Computed values

r2SCAN on r2SCAN+rVV10 geometries predicts that a free-standing (0001) film of 4 cation layers cut from hexagonal (P-3m1) La2O3 (indexed on a 3.9 × 3.9 × 6.1 Å cell, 2×2 cell, with 3 H2O taken up on each face per 53 Å² cell) (remark: not checked against measurements; the film left that phase as it relaxed, and what it became depends on the search; the phase may yet survive in DFT; sensitive to the arrangement of H) has a magnitude of the vacuum-level step across the film of 0.00 eV. DFT (r2SCAN) predicts that a complex of a native O interstitial and H at an interstitial site (O_{i}–H_{i}) in bixbyite In2O3 in Ia-3 (q = +1, point group C1) has a shortest H–O bond length at the defect (80-site supercell, single k-point) of 1.021 Å, a r(H···O) (defect H to nearest acceptor it faces, 80-site cell, 1×1×1 k-mesh) of 1.473 Å, an oxygen–hydrogen bond length (2nd smallest at the defect) from a single-k-point calculation on a 80-site supercell of 1.473 Å and a net μ_spin of 0 μ_B. hybrid DFT (HSE06) gives a Sn-vacancy complex (VSi–SnSi) in diamond cubic Si in Fd-3m (lowest-energy state along the hop path) (remark: the same calculation in r2SCAN missed its lab check) a trace of the relaxation volume tensor for q = -1, EF at the VBM of -11.6 Å³ and a relaxation volume of the defect with charge -1, electron chemical potential at the CBM of -8.7 Å³. ωB97M-V//ωB97X-D3(BJ) predicts that the reaction CoFCl2⁺(g, rearranged) → CoFCl(g) + Cl⁺(g) (remark: not checked against measurements) has a dissociation energy (T = 0 K) of 4.11 eV. HSE06-D3(BJ)//r2SCAN+rVV10 predicts that the reaction N-H* + Hf(NMe2)4 → N-Hf(NMe2)3* + HNMe2 (Hf(NMe2)4 = tetrakis(dimethylamido)hafnium) at a full inhibitor layer of 1,2,4-triazole (bound by triazole + NH2* → C2H2N3* + NH3; 3.4 per nm²) on amorphous Si3N4 with surface densities of 4.3 NH2 and 4.3 NH per nm² (A = 1.16 nm² per cell) (remark: not checked against measurements; its edge-sharing tetrahedra may be unusually reactive; one patch of a glass that a learned potential made; the slab has a lower form) has an E(adsorbed products) − E(separated reactants) of 0.22 eV and an overall reaction energy, separated reactants to separated products of -0.37 eV. r2SCAN with half a core hole predicts that an O atom (neighbours In at 2.06 Å (which has 5 O), In at 2.16 Å (6 O), In at 2.19 Å (6 O), In at 2.32 Å (6 O)) in amorphous ternary oxide containing indium and gallium in a mole ratio of 3 to 1 (quenched sample no. 2, free of defects, convolved with a 1 eV broadening function, energies calibrated on the observed peak of ZnO) (remark: not checked against measurements; a learned potential made the glass) has a X-ray absorption cross-section σ at O K-edge peak 1 of 3 of 1.21 Mb, a maximum cross-section σ_max of O K-edge absorption peak 2 of 3 of 0.86 Mb and an O K-edge absorption cross section at the 3rd of 3 peaks of 0.77 Mb. TASK on r2SCAN geometries gives InAs (F-43m) with Si on 1.56% of the In sites (2.8×10²⁰ cm⁻³) (periodic array of neutral dopants, at the undoped r2SCAN+rVV10 lattice, no spin-orbit coupling) (remark: not checked against measurements) a calculated band gap Eg of the undoped host of 0.655 eV. r2SCAN+rVV10 predicts that bis(ethylbenzene)molybdenum adsorbed on a full inhibitor layer of trimethoxy(propyl)silane (bound by Si(nPr)(OMe)3 → SiC5H13O2* + CH2O* + ½ H2; 2.0 per nm²), less one molecule per cell, on bare Mo(110) (1.54 nm² cell) (remark: not checked against measurements) has an E_ads of the molecule (negative = bound) of -1.32 eV. ωB97M(2)//PBE0-D3(BJ) gives the gas-phase reaction AlClF2 → AlF2 + Cl (remark: not checked against measurements) a heat of reaction, ΔH, at 298 K of 477.9 kJ mol⁻¹. hybrid DFT (HSE06) gives a vacancy of As next to a vacancy of Ga in zinc-blende GaAs in F-43m (charge +1, spin 1/2, about Cs symmetry, nucleus: As with 4 Ga at 2.45 to 2.47 Å, 4.08 Å from the atom with the most spin, mean of 2 alike) (remark: sensitive to the k-mesh) an arsenic-75 quadrupolar coupling constant CQ of 18.6 MHz, a nuclear quadrupole coupling asymmetry η of 0.34, an integrated spin magnetization in the atom's Voronoi volume of 0.046 electrons, a s-projected spin magnetization within the atom's PAW sphere of 0.001 electrons and an integrated p spin density inside the atomic PAW sphere of 0.027 electrons. DFT (r2SCAN) predicts that Fd-3m Si_(1−x)Te_x with x = 0.781% (3.9×10²⁰ substitutional Te atoms per cm³) (periodic charge-neutral doping, pristine r2SCAN lattice constants, SOC not included) (remark: not checked against measurements) has a number of delocalised electrons contributed per dopant of 2. HSE06 on r2SCAN+rVV10 geometries gives wurtzite AlN with Hf replacing Al at the 180° domain wall on (10-10) (zigzag IDB*, -2% biaxial strain perpendicular to c, q = +1, 92 Å² of wall per defect, moving wall constrained to stay flat) (remark: not checked against measurements) an Eb of the pristine domain wall (same wall area) of 3.769 eV. rev-vdW-DF2//r2SCAN+rVV10 predicts that the etch step (*O)SiF3 + HF(g) + H2O(g) → *OH + H2O(g) + SiF4(g) (HF breaking the last Si-O back bond, with H2O as the proton's relay; once the site has reacted with 2 HF) on α-cristobalite SiO2(101) surface with a coverage of 4.9 F/nm² (simulation cell of 1.63 nm²) (remark: not checked against measurements) has an energy change on co-adsorbing the two unreacted molecules (negative means bound) of -1.06 eV, an overall reaction energy (isolated reactants to isolated products) of -0.17 eV, an adsorbed product complex energy with respect to the isolated reactants of -1.04 eV and a combined desorption energy of the two volatile products of 0.88 eV. transition-state theory on r2SCAN+rVV10 gives the reaction Mo(MeCp)(CO)2(NO) → Mo(MeCp)(CO)(NO)* + CO (Mo(MeCp)(CO)2(NO) = dicarbonyl(methylcyclopentadienyl)(nitrosyl)molybdenum) on amorphous Al2O3 with 7.2×10¹⁴ OH/cm² (surface cell area 1.11 nm², p = 10 Pa) (remark: not checked against measurements; one patch of a glass that a learned potential made; the slab has a lower form) a kB T² d ln k_des/dT for the gaseous product at 250 °C of 0.13 eV, a log10(A_des / s⁻¹) for the gaseous product at 250 °C of 13.8 and a lg(k_des/s⁻¹) for gaseous product desorption, T = 250 °C of 12.6. r2SCAN on r2SCAN+rVV10 geometries predicts that a surface O atom (bonded to Si, and to Si of the adsorbate; 0.1 Å above the adsorbate-free surface's top heavy atom) beside the adsorbed product of the step O-H* + SiMe3(NMe2) → O-SiMe3* + HNMe2 on 4H-SiC(0001) surface with one OH bonded to each topmost Si atom (1.02 nm⁻² coverage) (remark: an idealized termination; the product may have lower forms) has a ground-state Bader charge of O of -1.64 e and an atoms-in-molecules (AIM) charge on O with the core vacancy present and its charge counted of -0.94 e. r2SCAN+rVV10 gives tetragonal (P42/nmc) Hf0.5Zr0.5O2 with Ti on 6.25% of the cation sites (clamped to the polar phase's (111) plane at +1% biaxial strain, in its own lowest orientation, one quasi-random Hf15Zr15Ti2O64 cell) a cell volume per cation of 33.35 Å³ and a (σxx + σyy)/2 with z along the plane normal, tensile positive of -0.4 GPa. hybrid DFT (HSE06) predicts that H at an interstitial site near the interface between HfO2/SiO2 and strained Si0.75Ge0.25(001) (in-plane lattice parameter of Si) (0.4 Å into Si0.75Ge0.25 from its (001) underside (interface 4, with SiO2), Si coordination 2 at defect charge +1 and 1 at defect charge -1) (remark: one site in one model; a metastable level; this method missed its lab check; includes rebonding) has a vertical trap level above EV of Si0.75Ge0.25, charge state 0 → -1 of 1.14 eV, a reorganisation energy released in charge state -1 after vertical charge transition from 0 of 0.99 eV and a ΔQ (0/-1) of 7.5 amu^½ Å. RPBE on rescaled r2SCAN geometries gives an excess nitrogen atom in a-Ta2N (in one cell, at the most stable site, with nearby atoms Ta 2.08, Ta 2.09, Ta 2.10, Ta 2.18, Ta 2.28 Å away, without zero-point energy) (remark: not checked against measurements; a learned potential made the glass) a solution energy per atom at the most stable site relative to N2 gas of -1.70 eV. r2SCAN+rVV10 gives antipolar orthorhombic (Pbca) HfO2 with Ce on 12.5% of the cation sites, with the dopants filling adjacent cation planes in turn, normal to the polar phase's a axis (stress-free, Hf28Ce4O64 cell) a cell volume per cation of 33.85 Å³. DD-RSH-CAM gives Mo at an interstitial site (Mo_{i}) in CuAu-ordered GaAlAs2 in P-4m2 (alloy with ordered site occupancies) (remark: a lower state may be missing; this method missed its lab check on levels) a PL band width W(300 K) for electron capture by the +1 state of 0.22 eV. ωB97M-V//ωB97X-D3(BJ) gives dissociative ionization of gas-phase BiOCl by electron impact to give BiCl⁺ + O + 2e⁻ (remark: not checked against measurements) a 0 K thermochemical threshold energy of 11.43 eV. DFT (r2SCAN) gives an O atom (bonded to 1 In, 1 Ga and 1 Zn; 1.55 Å from the defect) at interstitial H (charge +1; as a hydroxyl; nearest metals Ga at 2.3 Å, Zn at 2.5 Å, In at 2.7 Å, Ga at 2.7 Å and Zn at 2.8 Å) in amorphous phase of In-Ga-Zn-O with 2:1:1 cation stoichiometry (remark: not checked against measurements; a learned potential made the glass; without the cell's charged background, about 0.2 eV higher per unit of positive charge; with the core hole its sign may differ) a ΔEB(O 1s, initial state) with respect to the pristine-film O average of 0.52 eV and an initial-state chemical shift of the O 1s XPS binding energy from the same atom's defect-free value of 0.49 eV. r2SCAN+rVV10 predicts that In-site W (WIn) in zinc-blende InAs in F-43m has a Bader charge on W for defect charge state q = +1 of 1.00 e. DFT (PBEsol) predicts that intergranular diffusion of O along the Σ9 (114)[1-10] symmetric tilt boundary in fcc Rh (remark: the same calculation in r2SCAN missed its lab check) has an energy change on segregation from the lowest-energy site in bulk Rh (negative if energetically favourable) of -1.30 eV. hybrid DFT (HSE06) gives Si interstitial near the SiO2/Si3N4 interface (6.6 Å into the amorphous Si3N4 from interface 2, bonded to 4 N at charge +4, bonded to 1 H + 2 N + 1 Si at charge -2) (remark: one site in one model; shallow levels aren't counted; includes a wider rearrangement of the stack; the defect moves or rebonds away from this site) a stable charge state at the VBM of amorphous Si3N4 of 4 e and a stable defect charge for the Fermi level at the bottom of the conduction band of amorphous Si3N4 of -2 e. r2SCAN+rVV10 predicts that Pca2₁ HfO2 with 3.12% Mg on cation sites, compensated by vacancies on 1.56% of O sites ((111)-oriented film at 0% biaxial strain, single Hf31MgO63 special quasirandom structure) (remark: not checked against measurements) has a one third of the trace of the static dielectric tensor at fixed strain of 20.8, an out-of-plane static dielectric constant at fixed strain of 21.0, a tr(ε∞)/3 of 4.66, a static dielectric constant along the long a axis at fixed strain of 18.5, a static relative permittivity εr along the b axis at constant strain of 22.2 and a clamped static relative permittivity along the polar axis c of 21.6. LAK predicts that delta-NbNi3 (r2SCAN-relaxed structure, a < c < b) has a mean Fermi velocity vF of 3.25 ×10⁵ m/s. RPBE//rev-vdW-DF2 gives the CH2* + O* → CH* + OH* step on the (10-15) surface of Ru a ΔE‡ from the separately adsorbed reactants of 1.45 eV. B2GP-PLYP-D3(BJ)//ωB97X-D3(BJ) predicts that the gas-phase dissociative electron attachment e⁻ + MgMe(NH2) → Mg(NH2)⁻ + CH3 (remark: not checked against measurements) has a 0 K thermochemical threshold energy of 1.70 eV. ωB97M-V with measured sublimation enthalpies and rev-vdW-DF2's formation energy of the solid gives the reaction Ti(N(CH3)2)3Cp(g) + Si2Cl6(g) + 4 H2(g) → TiSi2(s) + 3 CH3NCH2(g) + 5/2 C2H4(g) + 6 HCl(g) (remark: this method missed its lab check) a ΔHr at 298 K of 7.44 eV. DFT (r2SCAN) predicts that an O vacancy (charge +1; the missing O was bonded to 3 Ga; nearest metals Ga at 1.9 Å, Ga at 2.3 Å, Ga at 2.9 Å, Ga at 3.2 Å and Ga at 3.5 Å) in Ga2O3 in the amorphous phase (remark: not checked against measurements; a learned potential made the glass; this form is never the stable one in HSE06) has a second-moment width √M2 of the full In, Ga and H ESR hyperfine envelope of 161.6 mT, a root-mean-square width of the entire electron spin resonance spectrum arising from indium, gallium and hydrogen hyperfine interactions (neglecting the nucleus that broadens it most) of 2.5 mT and a spin PR (fraction of the ~180-atom supercell) of 0.017. DFT (r2SCAN) gives Tc on Ga's site in wurtzite GaN in P63mc (net spin 1 μB at charge +1 and 0 μB at charge 0) (remark: from an extrapolated curve; such barriers missed their lab check, and real ones can be far lower) a hole capture barrier Eb (classical, CCD, initial charge state q = 0) of 1.31 eV.